DFT results

When neutral antisite Mo on the Hf sublattice (Mo_Hf) in HfMoN2 (P-6m2) (32-atom supercell, referenced to the pure elements) is calculated with PBEsol (remark: doubtful), the defect formation energy is 3.13 eV.

When a neutral Te-on-Se antisite in WMoSe2Te2 (P-6m2) (24-atom cell, from the pure elements) is calculated with LDA (remark: doubtful: it includes the strain energy of another functional's geometry), the defect formation energy is 0.52 eV.

When neutral antisite Si on the Mo sublattice (Si_Mo) in ordered W0.5Mo0.5Si2 (Cmmm) (36-atom supercell, referenced to the pure elements) is calculated with PBE, the defect formation energy is 5.19 eV.

When a neutral O monovacancy (V_O) in cubic perovskite barium metatitanate (35-atom supercell, referenced to the pure elements) is calculated with MACE-MPA-0 (machine-learned potential), the defect formation energy is 4.40 eV.

When a neutral Sn monovacancy (V_Sn) in Nb6InSn (Pm-3) (32-atom supercell, referenced to the pure elements) is calculated with PET-OMat-S (machine-learned potential), the defect formation energy is 3.86 eV.

We ran MACE-MPA-0 (machine-learned potential) on neutral antisite Zr on the Al sublattice (Zr_Al) (next to 8 Al, 2 W and 2 Zr) in ZrWAl6 (C2/m) (biaxial ε∥ = +1% on (001) ≡ {101}_tet, 24 atoms/cell, μi from the pure elements) and found that its defect formation energy is 0.81 eV.

When neutral antisite Al on the Au sublattice (Al_Au) in AuAlO2 (R-3m) (28-atom supercell, referenced to the pure elements) is calculated with RPBE (remark: doubtful: it includes the strain energy of another functional's geometry), the defect formation energy is -2.12 eV.

We ran r2SCAN+D3(BJ)-ATM on a neutral Al monovacancy (V_Al) (site 2 of 3) in ScAl3O6 (R3) (40-atom supercell, referenced to the pure elements) and found that its defect formation energy is 12.78 eV.

We ran PBEsol on a neutral O vacancy (site 1 of 3) in GeSi3O8 (C2/m) (36-atom cell, from the pure elements) and found that its defect formation energy is 5.40 eV.

When a neutral H interstitial in ZnCdAl4O8 (F-43m) (28-atom cell, from the pure elements) is calculated with LDA (remark: doubtful: it includes the strain energy of another functional's geometry), the defect formation energy is 2.24 eV.

We ran AM05 on a neutral Mn monovacancy (V_Mn) in MnO (manganous oxide) (R-3m) (Mn-rich environment, 28 atoms per supercell) (remark: doubtful: it includes the strain energy of another functional's geometry) and found that its defect formation energy is -0.30 eV.

We ran PBEsol on neutral antisite Rh on the P sublattice (Rh_P) in antifluorite dirhodium phosphide (Rh-rich environment, 24 atoms per supercell) and found that its defect formation energy is 2.90 eV.

When a neutral Cu interstitial in In3Al2P5 (Imm2) (30-atom cell, from the pure elements) is calculated with r2SCAN (remark: doubtful: it includes the strain energy of another functional's geometry), the defect formation energy is 2.22 eV.

When neutral antisite Bi on the S sublattice (Bi_S) in KBiS2 (potassium bismuth disulfide) (R-3m) (28-atom supercell, referenced to the pure elements) is calculated with PBEsol, the defect formation energy is 2.92 eV.

When a neutral S monovacancy (V_S) in a sheet of WS2 (tungsten(IV) sulfide) (S-rich environment, 36 atoms per supercell) is calculated with PBE, the defect formation energy is 2.84 eV.

We ran optB88-vdW on neutral antisite Ru on the Al sublattice (Ru_Al) in LaRu2Al2B (P4/mmm) (24-atom supercell, referenced to the pure elements) (remark: doubtful: it includes the strain energy of another functional's geometry) and found that its defect formation energy is 2.21 eV.

When a neutral Se-on-Pt antisite (next to 4 S and 2 Se) in Pt4S4Se3Te (P1) (24-atom cell, from the pure elements) is calculated with LAK (remark: doubtful: it includes the strain energy of another functional's geometry), the defect formation energy is 2.98 eV.

We ran LDA on a neutral N monovacancy (V_N) (next to 3 Al and 1 Sc) in ordered Sc0.5Al0.5N (P3m1) (36-atom supercell, referenced to the pure elements) (remark: doubtful: it includes the strain energy of another functional's geometry) and found that its defect formation energy is 5.71 eV.

When a neutral P monovacancy (V_P) (next to 2 Al and 2 In) in ordered Al0.75In0.25P0.5Sb0.5 (P1) (32-atom supercell, referenced to the pure elements) is calculated with r2SCAN+D3(BJ) (remark: doubtful: it includes the strain energy of another functional's geometry), the defect formation energy is 3.31 eV.

We ran MACE-MPA-0 (machine-learned potential) on a neutral Si monovacancy (V_Si) in ordered Sn0.25Ge0.25Si0.5O2 (C2/m) (36-atom supercell, referenced to the pure elements) and found that its defect formation energy is 12.73 eV.

We ran PET-OMat-S (machine-learned potential) on neutral antisite Ge on the Si sublattice (Ge_Si) (site 1 of 4) in ordered Si0.5Ge0.5 (P3m1) (Ge-rich environment, 32 atoms per supercell) and found that its defect formation energy is 0.05 eV.

We ran r2SCAN on a neutral H interstitial defect (H_i) in ordered MgS0.5Se0.5 (R3m) (32-atom supercell, referenced to the pure elements) and found that its defect formation energy is 2.12 eV.

We ran PET-OMat-S (machine-learned potential) on a neutral N self-interstitial (N_i) in Ta2WNb3C3N3 (P31m) (36-atom supercell, referenced to the pure elements) and found that its defect formation energy is 3.67 eV.

We ran PBE on a neutral Cu interstitial in Ga3AsSb2 (P3m1) (24-atom cell, from the pure elements) and found that its defect formation energy is 1.46 eV.